{"formula": "C_O-H complex near the amorphous Al₂O₃/bixbyite In₂O₃(001) interface", "case": "6.2 Å into the bixbyite In2O3 from interface 1", "xc": "DFT-HSE06", "remark": "one site in one model; one charge is only metastable; this method missed its lab check", "transition level above valence band of bixbyite In2O3 (+1/0) [eV]": 2.65}